Simulation summary

ordered Cs0.5Rb0.5Os2O6 [I-4m2, no. 119], v_{O}× (site 2 of 2), 36-atom supercell
functional: DFT (PBEsol)
density of states within about 0.4 eV of the Fermi level: 0.535 states/eV per atom

Ge2InSbTe5 [P3m1]
functional: optB88-vdW
density of states within about 0.4 eV of the Fermi level: 0.312 states/eV per atom

Mo2N4TaW [P3m1, no. 156], C_{i}×, 32-atom supercell
functional: DFT-LDA
density of states within about 0.4 eV of the Fermi level: 0.341 states/eV per atom

AsS12Se11Ta12 [P31m, no. 157]
functional: DFT-LDA
remark: doubtful
density of states within about 0.4 eV of the Fermi level: 0.666 states/eV per atom

fcc Ti, H_{i}×, 27-atom supercell
functional: DFT-LDA
density of states within about 0.4 eV of the Fermi level: 1.577 states/eV per atom

InW [Pm-3m]
functional: WC
density of states within about 0.4 eV of the Fermi level: 0.965 states/eV per atom
Drude plasma energy (mean over directions): 6.347 eV
resistivity times mean free path, ρλ (mean over directions): 7.422 10⁻¹⁶ Ω m²

AgInSe2 [P4/nmm, no. 129], v_{Ag}×, 32-atom supercell
functional: r2SCAN meta-GGA
density of states within about 0.4 eV of the Fermi level: 0.302 states/eV per atom

ordered Hf0.5Zr0.5TaSi2 [Pmm2, no. 25], v_{Hf}×, 32-atom supercell
functional: DFT-LDA
density of states within about 0.4 eV of the Fermi level: 0.561 states/eV per atom

Al3Pt2 [P-3m1, no. 164], Ge_{Al} (11-fold site), 1/18 substitution
functional: r2SCAN meta-GGA
density of states within about 0.4 eV of the Fermi level: 0.172 states/eV per atom

AsGaNiPd [Pmn2_1, no. 31]
functional: DFT (PBEsol)
density of states within about 0.4 eV of the Fermi level: 0.345 states/eV per atom

cubic Laves phase Au2Na, v_{Na}×, 24-atom supercell
functional: DFT (PBEsol)
density of states within about 0.4 eV of the Fermi level: 0.260 states/eV per atom

VW2NbS8 [Pmm2]
functional: DFT (PBE)
remark: doubtful: the average over energy may be far from the value at the Fermi level itself, and can even change the other way
density of states within about 0.4 eV of the Fermi level: 0.433 states/eV per atom

Ag3Au3Sn2 [P-6m2, no. 187]
functional: DFT-LDA
remark: doubtful
density of states within about 0.4 eV of the Fermi level: 0.279 states/eV per atom

NbNi3 [Pmmn], Ta substituting for Nb, 1 in 8
functional: DFT (PBEsol)
density of states within about 0.4 eV of the Fermi level: 0.654 states/eV per atom

ordered Al0.75In0.25 [I4/mmm, no. 139], v_{In}×, 36-atom supercell
functional: DFT (PBEsol)
density of states within about 0.4 eV of the Fermi level: 0.450 states/eV per atom

IrSi2Ti [P2_1/m, no. 11], Ir_{Si}× (6-fold site), 32-atom supercell
functional: DFT (PBEsol)
density of states within about 0.4 eV of the Fermi level: 0.546 states/eV per atom

IrNbTa2 [Fm-3m, no. 225], Ir_{Nb}×, 32-atom supercell
functional: rev-vdW-DF2
density of states within about 0.4 eV of the Fermi level: 0.687 states/eV per atom

LaPt2Si2 [I4/mmm, no. 139], La_{i}×, 25-atom supercell
functional: r2SCAN meta-GGA
density of states within about 0.4 eV of the Fermi level: 0.326 states/eV per atom

AlB4Mg [Immm, no. 71], v_{Al}×, 24-atom supercell
functional: DFT (PBEsol)
density of states within about 0.4 eV of the Fermi level: 0.214 states/eV per atom

B1 CHf, v_{Hf}×, 32-atom supercell
functional: r2SCAN meta-GGA
density of states within about 0.4 eV of the Fermi level: 0.233 states/eV per atom

HfSeTe [P3m1, no. 156], Bi_{Se}, 1/9 substitution
functional: vdW-DF
density of states within about 0.4 eV of the Fermi level: 0.269 states/eV per atom

Pd4SiGe3 [P21/m]
functional: revPBE
density of states within about 0.4 eV of the Fermi level: 0.275 states/eV per atom

CuSe2 [Pa-3], Ni substituting for Cu, 1 in 8
functional: r2SCAN meta-GGA
density of states within about 0.4 eV of the Fermi level: 0.537 states/eV per atom

AuPt7 [Fm-3m, no. 225], Pd_{Pt} (next to 2 Au and 10 Pt), 14.3% Pd substitution
functional: DFT (PBE)
remark: doubtful
density of states within about 0.4 eV of the Fermi level: 1.303 states/eV per atom

Pt [Fm-3m, no. 225]
functional: DFT-LDA
remark: doubtful
density of states within about 0.4 eV of the Fermi level: 1.455 states/eV per atom

ordered W0.5Mo0.5Al5 [P312, no. 149], W_{Al}× (site 5 of 5), 36-atom supercell
functional: DFT (PBE)
density of states within about 0.4 eV of the Fermi level: 0.253 states/eV per atom

GdCo3Ni2 [Cmmm]
functional: WC
remark: not the ground state
density of states within about 0.4 eV of the Fermi level: 1.367 states/eV per atom
spin polarisation near the Fermi level: -57.30 %
largest spin moment on one atom: 6.821 μB

CoNi3Si8 [Pm-3m, no. 221]
functional: DFT-LDA
density of states within about 0.4 eV of the Fermi level: 0.215 states/eV per atom

W [Im-3m, no. 229], Hf_{W}, 1/32 substitution
functional: DFT (PBE)
density of states within about 0.4 eV of the Fermi level: 0.439 states/eV per atom

SeSnTi [P3m1, no. 156], In_{Sn}, 11.1% In substitution
functional: r²SCAN+rVV10
density of states within about 0.4 eV of the Fermi level: 0.626 states/eV per atom

Al2Cu [Cmcm, no. 63], v_{Cu}×, 36-atom supercell
functional: r2SCAN meta-GGA
density of states within about 0.4 eV of the Fermi level: 0.321 states/eV per atom

C2HfTa [P4/mmm, no. 123], O_{C} (next to 2 Hf and 4 Ta), 1/16 substitution
functional: DFT-LDA
density of states within about 0.4 eV of the Fermi level: 0.257 states/eV per atom